DFT results

DFT (r2SCAN) gives Ca₂Pt₇AlSi₃ [No. 119] a volume-normalised absorption cross-section of a small spherical particle in water over 400–700 nm of 16 μm²/μm³ and a volume-normalised absorption cross-section of a small spherical particle in water over 700–1350 nm of 4.1 μm²/μm³.
DFT (r2SCAN) gives Er₃Cu₄Sn₄ [No. 71] a volume-normalised absorption cross-section of a small spherical particle in water over 400–700 nm of 12 μm²/μm³ and a volume-normalised absorption cross-section of a small spherical particle in water over 700–1350 nm of 4.9 μm²/μm³.
DFT (r2SCAN) gives G-phase Mg₆Ni₁₆Si₇ a volume-normalised absorption cross-section of a small spherical particle in water over 400–700 nm of 23 μm²/μm³ and a volume-normalised absorption cross-section of a small spherical particle in water over 700–1350 nm of 4.4 μm²/μm³.
DFT (r2SCAN) predicts that Pd7Au [Fm-3m] has a volume-normalised absorption cross-section of a small spherical particle in water over 400–700 nm of 17 μm²/μm³ and a volume-normalised absorption cross-section of a small spherical particle in water over 700–1350 nm of 3.2 μm²/μm³.
DFT (r2SCAN) gives YScAsSe [No. 160] a volume-normalised absorption cross-section of a small spherical particle in water over 400–700 nm of 10 μm²/μm³ and a volume-normalised absorption cross-section of a small spherical particle in water over 700–1350 nm of 9.4 μm²/μm³.
DFT (r2SCAN) gives Hf₄NiIr₃ [No. 139] a volume-normalised absorption cross-section of a small spherical particle in water over 400–700 nm of 18 μm²/μm³ and a volume-normalised absorption cross-section of a small spherical particle in water over 700–1350 nm of 6.2 μm²/μm³.
DFT (r2SCAN) predicts that Au₃Cd [No. 221] has a volume-normalised absorption cross-section of a small spherical particle in water over 400–700 nm of 27 μm²/μm³ and a volume-normalised absorption cross-section of a small spherical particle in water over 700–1350 nm of 0.86 μm²/μm³.
DFT (r2SCAN) predicts that VMn₂Co₅ [No. 139] has a volume-normalised absorption cross-section of a small spherical particle in water over 400–700 nm of 9.9 μm²/μm³ and a volume-normalised absorption cross-section of a small spherical particle in water over 700–1350 nm of 2.8 μm²/μm³.
DFT (r2SCAN) gives CuPd₃Se₆ [No. 146] a volume-normalised absorption cross-section of a small spherical particle in water over 400–700 nm of 18 μm²/μm³ and a volume-normalised absorption cross-section of a small spherical particle in water over 700–1350 nm of 5.1 μm²/μm³.
DFT (r2SCAN) gives tetragonal triuranium silicide a volume-normalised absorption cross-section of a small spherical particle in water over 400–700 nm of 9.5 μm²/μm³ and a volume-normalised absorption cross-section of a small spherical particle in water over 700–1350 nm of 2.4 μm²/μm³.
DFT (r2SCAN) gives Ti₂MoRh [No. 123] a volume-normalised absorption cross-section of a small spherical particle in water over 400–700 nm of 10 μm²/μm³ and a volume-normalised absorption cross-section of a small spherical particle in water over 700–1350 nm of 3.7 μm²/μm³.
DFT (r2SCAN) predicts that AgZn₄Ga₅ [No. 12] has a volume-normalised absorption cross-section of a small spherical particle in water over 400–700 nm of 5.3 μm²/μm³ and a volume-normalised absorption cross-section of a small spherical particle in water over 700–1350 nm of 1.3 μm²/μm³.
DFT (r2SCAN) predicts that BaPt₄Ga₆ [No. 187] has a volume-normalised absorption cross-section of a small spherical particle in water over 400–700 nm of 22 μm²/μm³ and a volume-normalised absorption cross-section of a small spherical particle in water over 700–1350 nm of 3.7 μm²/μm³.
DFT (r2SCAN) gives ZrNb₂N [No. 129] a volume-normalised absorption cross-section of a small spherical particle in water over 400–700 nm of 18 μm²/μm³ and a volume-normalised absorption cross-section of a small spherical particle in water over 700–1350 nm of 3.8 μm²/μm³.
DFT (r2SCAN) predicts that Mg₇In₂ [No. 162] has a volume-normalised absorption cross-section of a small spherical particle in water over 400–700 nm of 4.6 μm²/μm³ and a volume-normalised absorption cross-section of a small spherical particle in water over 700–1350 nm of 1.3 μm²/μm³.
DFT (r2SCAN) gives L10 VRh a volume-normalised absorption cross-section of a small spherical particle in water over 400–700 nm of 7.7 μm²/μm³ and a volume-normalised absorption cross-section of a small spherical particle in water over 700–1350 nm of 3.9 μm²/μm³.
r2SCAN+rVV10 predicts that BaSnSe₂F [No. 129] has a volume-normalised absorption cross-section of a small spherical particle in water over 400–700 nm of 11 μm²/μm³ and a volume-normalised absorption cross-section of a small spherical particle in water over 700–1350 nm of 7.8 μm²/μm³.
DFT (r2SCAN) predicts that ScCo₂P₂ [No. 129] has a volume-normalised absorption cross-section of a small spherical particle in water over 400–700 nm of 13 μm²/μm³ and a volume-normalised absorption cross-section of a small spherical particle in water over 700–1350 nm of 7.1 μm²/μm³.
r2SCAN+rVV10 gives La₂Ir₂Te [No. 194] a volume-normalised absorption cross-section of a small spherical particle in water over 400–700 nm of 9.4 μm²/μm³ and a volume-normalised absorption cross-section of a small spherical particle in water over 700–1350 nm of 3.0 μm²/μm³.
DFT (r2SCAN) predicts that Y₃ScAl₈ [No. 156] has a volume-normalised absorption cross-section of a small spherical particle in water over 400–700 nm of 12 μm²/μm³ and a volume-normalised absorption cross-section of a small spherical particle in water over 700–1350 nm of 5.1 μm²/μm³.
DFT (r2SCAN) gives MgNi2Ge [Cmcm] a volume-normalised absorption cross-section of a small spherical particle in water over 400–700 nm of 18 μm²/μm³ and a volume-normalised absorption cross-section of a small spherical particle in water over 700–1350 nm of 5.5 μm²/μm³.
DFT (r2SCAN) predicts that Pd₆CuAg [No. 123] has a volume-normalised absorption cross-section of a small spherical particle in water over 400–700 nm of 17 μm²/μm³ and a volume-normalised absorption cross-section of a small spherical particle in water over 700–1350 nm of 3.8 μm²/μm³.
DFT (r2SCAN) predicts that Mn₃Co₄Al [No. 139] has a volume-normalised absorption cross-section of a small spherical particle in water over 400–700 nm of 8.0 μm²/μm³ and a volume-normalised absorption cross-section of a small spherical particle in water over 700–1350 nm of 7.9 μm²/μm³.
r2SCAN+rVV10 gives Cs2ScTe3 [Cmcm] a volume-normalised absorption cross-section of a small spherical particle in water over 400–700 nm of 9.0 μm²/μm³ and a volume-normalised absorption cross-section of a small spherical particle in water over 700–1350 nm of 12 μm²/μm³.